First-principles data

- Nb (Im-3m), (001) surface, 14.7 Å film: EAM (force field) surface energy 2.4 J/m2 [expt.: Nb (Im-3m): mean surface energy 2.1 J/m² (high temperature, printed temperature unit doubtful)]
- SiC(11-20) (R3m, no. 160), thickness t = 4.6 Å: r²SCAN surface energy 2.9 J/m2 [expt.: SiC (hexagonal, P63mc): mean surface energy 3 J/m²]
- Ti2N2O (Cc), (010) surface, 5.1 Å film: GGA-PBEsol surface energy 1.4 J/m2
- ordered NbAs0.5P0.5(100) (Pmm2, no. 25), thickness t = 8.4 Å: GGA-PBEsol surface energy 2.6 J/m2
- CsCl-type LiAg(110), thickness t = 11.1 Å: GGA-PBEsol (remark: doubtful: it includes the strain energy of another functional's geometry) surface energy 0.7 J/m2
- In2PBi (R3m), (11-20) surface, 8.8 Å film: PET-MAD-S 1.6 (machine-learned potential) surface energy 0.4 J/m2
- GaAl2SbAs2(100) (I-4m2, no. 119), thickness t = 6.3 Å: RPBE (remark: doubtful: it includes the strain energy of another functional's geometry) surface energy 0.6 J/m2
- V2HfTa2C5(010) (Immm, no. 71), thickness t = 6.6 Å: GGA-PBEsol surface energy 1.6 J/m2